r²SCAN gives Cr3Co2SiC in Fd-3m (remark: the magnetic order is undecided) a net magnetic moment of 0.8 μB per atom.
r2SCAN+U predicts that GdCuO3 (gadolinium copper oxide) in No. 167 has a net magnetic moment of 0.0 μB per atom.